- beta-NaFeO2-type MgSnN<sub>2</sub>, B<sub>i</sub>: r2SCAN meta-GGA (remark: may include the filling of a band) binding energy E<sub>b</sub> of one inserted B atom -2.44 eV
- tetragonal YRh<sub>4</sub>Ge<sub>6</sub> (#121), B<sub>i</sub>: r2SCAN meta-GGA binding energy E<sub>b</sub> of one inserted B atom -2.01 eV, effective volume of one added boron atom 5.4 Å^3, Δμ<sub>tot</sub> of the cell upon incorporation of a single B atom 0.00 μ_B
- tetragonal Hf<sub>4</sub>N<sub>5</sub> (#87), B<sub>i</sub>: r2SCAN meta-GGA binding energy E<sub>b</sub> of one inserted B atom -1.60 eV, effective volume of one added boron atom -1.9 Å^3, Δμ<sub>tot</sub> of the cell upon incorporation of a single B atom 0.00 μ_B
- Co4Ni15Ge (P4/mmm), interstitial B: r2SCAN meta-GGA binding energy E<sub>b</sub> of one inserted B atom -0.37 eV, effective volume of one added boron atom 8.4 Å^3, Δμ<sub>tot</sub> of the cell upon incorporation of a single B atom -2.24 μ_B
- Sc11Ge10 (I4/mmm), interstitial B: r2SCAN meta-GGA binding energy E<sub>b</sub> of one inserted B atom -0.66 eV, effective volume of one added boron atom 8.1 Å^3, Δμ<sub>tot</sub> of the cell upon incorporation of a single B atom 0.00 μ_B
- TaRu7 (P-6m2), interstitial B: r2SCAN meta-GGA binding energy E<sub>b</sub> of one inserted B atom 0.19 eV, effective volume of one added boron atom 8.1 Å^3, Δμ<sub>tot</sub> of the cell upon incorporation of a single B atom 0.00 μ_B
- hexagonal Ni<sub>3</sub>N, B<sub>i</sub>: r2SCAN meta-GGA binding energy E<sub>b</sub> of one inserted B atom -0.14 eV, effective volume of one added boron atom 8.0 Å^3, Δμ<sub>tot</sub> of the cell upon incorporation of a single B atom 0.00 μ_B
- monoclinic Pd<sub>5</sub>Ge<sub>2</sub> (#15), B<sub>i</sub>: r2SCAN meta-GGA binding energy E<sub>b</sub> of one inserted B atom 0.08 eV, effective volume of one added boron atom 7.9 Å^3, Δμ<sub>tot</sub> of the cell upon incorporation of a single B atom 0.00 μ_B
- rhombohedral Hf<sub>12</sub>ZrN<sub>7</sub> (#148), B<sub>i</sub>: DFT (PBEsol) binding energy E<sub>b</sub> of one inserted B atom 1.63 eV, effective volume of one added boron atom 5.6 Å^3, Δμ<sub>tot</sub> of the cell upon incorporation of a single B atom 0.00 μ_B
- triclinic Zr<sub>15</sub>N<sub>16</sub> (#2), B<sub>i</sub>: r2SCAN meta-GGA binding energy E<sub>b</sub> of one inserted B atom -1.94 eV, effective volume of one added boron atom -0.6 Å^3, Δμ<sub>tot</sub> of the cell upon incorporation of a single B atom 0.00 μ_B
- cubic NiCu<sub>3</sub> (#221), B<sub>i</sub>: r2SCAN meta-GGA binding energy E<sub>b</sub> of one inserted B atom -0.28 eV, effective volume of one added boron atom 9.7 Å^3, Δμ<sub>tot</sub> of the cell upon incorporation of a single B atom 0.00 μ_B
- tetragonal Pd<sub>7</sub>In (#139), B<sub>i</sub>: r2SCAN meta-GGA binding energy E<sub>b</sub> of one inserted B atom 1.27 eV, effective volume of one added boron atom 9.1 Å^3, Δμ<sub>tot</sub> of the cell upon incorporation of a single B atom 0.00 μ_B
- hexagonal ScTaN<sub>2</sub> (#194), B<sub>i</sub>: r2SCAN meta-GGA binding energy E<sub>b</sub> of one inserted B atom -6.05 eV, effective volume of one added boron atom 13.6 Å^3, Δμ<sub>tot</sub> of the cell upon incorporation of a single B atom 0.00 μ_B
- monoclinic Hf<sub>2</sub>V<sub>2</sub>C<sub>3</sub> (#12), B<sub>i</sub>: r2SCAN meta-GGA binding energy E<sub>b</sub> of one inserted B atom -0.37 eV, effective volume of one added boron atom 4.5 Å^3, Δμ<sub>tot</sub> of the cell upon incorporation of a single B atom 0.00 μ_B
- tetragonal Ni<sub>3</sub>Cu (#139), B<sub>i</sub>: r2SCAN meta-GGA binding energy E<sub>b</sub> of one inserted B atom -0.26 eV, effective volume of one added boron atom 8.4 Å^3, Δμ<sub>tot</sub> of the cell upon incorporation of a single B atom -1.81 μ_B
- orthorhombic Ca<sub>3</sub>Pt<sub>3</sub>Ga (#63), B<sub>i</sub>: r2SCAN meta-GGA binding energy E<sub>b</sub> of one inserted B atom -0.93 eV, effective volume of one added boron atom 14.0 Å^3, Δμ<sub>tot</sub> of the cell upon incorporation of a single B atom 0.00 μ_B